Q: What does DFT-r2SCAN give for Zn and Zr co-doped wurtzite GaN (12.5% and 12.5% of cation sites, respectively) (σ = 0, single SQS configuration, Ga36Zn6Zr6N48) (remark: the same calculation in r2SCAN+rVV10 missed its lab check)?
A: The εxx^∞ (x ⊥ c) is 5.91 and the optical dielectric constant along the c-axis is 6.14.

Q: What does DFT-PBEsol give for w-AlN:Sc with Sc at 25% of cation sites, filling adjacent (0001) cation layers successively (Al36Sc12N48 supercell, zero stress) (remark: the same calculation in r2SCAN+rVV10 missed its lab check)?
A: The εxx^∞ (x ⊥ c) is 5.36 and the optical dielectric constant along the c-axis is 5.35.

Q: What does DFT-r2SCAN give for wurtzite Zn0.67Mg0.33O with 2.08% of the anions replaced by S (σ = 0, single SQS configuration, Zn32Mg16O47S) (remark: the same calculation in r2SCAN+rVV10 missed its lab check)?
A: The εxx^∞ (x ⊥ c) is 3.68 and the optical dielectric constant along the c-axis is 3.75.

Q: What does DFT-r2SCAN give for wurtzite AlN with In on 16.7% of the cation sites ((0001) film at 0% biaxial strain, one quasi-random Al40In8N48 cell) (remark: the same calculation in r2SCAN+rVV10 missed its lab check)?
A: The εxx^∞ (x ⊥ c) is 4.57 and the optical dielectric constant along the c-axis is 4.77.

Task: estimate the DFT (LDA) result for AlN (wurtzite), Sc content 33.3% of cation sites ((0001) film, +1% biaxial strain, one Al32Sc16N48 SQS) (remark: the same calculation in r2SCAN+rVV10 missed its lab check).
Answer: εxx^∞ (x ⊥ c) 5.38 and optical dielectric constant along the c-axis 5.72

Task: estimate the DFT-r2SCAN result for wurtzite Al0.75Sc0.25N carrying Si on the cation sublattice at 2.08% site occupancy and C on the anion sublattice at 2.08% site occupancy (σ = 0, single SQS configuration, Al35Sc12SiCN47) (remark: the same calculation in r2SCAN+rVV10 missed its lab check).
Answer: εxx^∞ (x ⊥ c) 4.83 and optical dielectric constant along the c-axis 5.07

Q: What does DFT-HSE06 give for Ca and Ta co-doped wurtzite GaN (4.17% and 2.08% of cation sites, respectively) (σ = 0, single SQS configuration, Ga45Ca2TaN48) (remark: the same calculation in r2SCAN+rVV10 missed its lab check)?
A: The εxx^∞ (x ⊥ c) is 5.17 and the optical dielectric constant along the c-axis is 5.32.

Task: estimate the DFT (LDA) result for Ca and Si co-doped wurtzite AlN (8.33% and 8.33% of cation sites, respectively) ((0001) film, +2% biaxial strain, one Al40Ca4Si4N48 SQS) (remark: the same calculation in r2SCAN+rVV10 missed its lab check).
Answer: εxx^∞ (x ⊥ c) 4.70 and optical dielectric constant along the c-axis 4.86